| Crystal | Space group | Case | Method | Result |
|---|---|---|---|---|
| Cu₂Ag₃Au₃ | Immm, #71 | - | r2SCAN | average Bader charge of Cu 0.27 e; average Bader charge of Ag 0.15 e; average Bader charge of Au -0.33 e |
| C₁₅H₁₅N₃S | P1̄, #2 | - | r2SCAN+rVV10 | theoretical minimum direct band gap 2.72 eV |
| MgFe₂Al₁₀ | Cmcm, #63 | - | r2SCAN | orbital-resolved DOS at EF for Fe 3d (eV⁻¹ per Fe atom) 0.60; orbital-resolved DOS at EF for Al 3p (eV⁻¹ per Al atom) 0.15 |
| Zr₃Mn₄Ge₄ | Immm, #71 | - | r2SCAN | distance between the nearest manganese and germanium atoms 2.46 Å; distance between the nearest zirconium and germanium atoms 2.88 Å |
| KBeP | Pnma, #62 | - | r2SCAN | volume per atom 23 Å3/atom |
| Na2AgScI6 | R3 | - | r2SCAN+rVV10 | ΔHf -1.2 eV/atom |
| Sr₂Ca(BO₃)₂ | R3̄m, #166 | - | HSE06 | theoretical Eg 5.2 eV |
| Zr₂CoNi₆ | C2/m, #12 | - | r2SCAN | ΔHf -0.4 eV/atom |
| BaPbCu₂F₈ | I422, #97 | - | r2SCAN+U | magnitude of the spin contribution to the copper magnetic moment in the presence of SOC 0.78 Bohr magnetons |
| Ba₂Pd₄Sn₃ | Cmce, #64 | 119Sn Mössbauer spectroscopy | r2SCAN | ⟨δ⟩ relative to CaSnO₃ or SnO₂ 1.97 mm/s |
| Ni₃RuPt | P1̄, #2 | - | r2SCAN | ρ × λ (worst axis) 12.9 ×10⁻¹⁶ Ω m²; charge-current spin polarization Pj -5 % |
| Zr4Ru5Sn | P4/mmm | 99Ru Mössbauer spectrum | r2SCAN | average isomer shift relative to Ru metal -0.22 mm/s |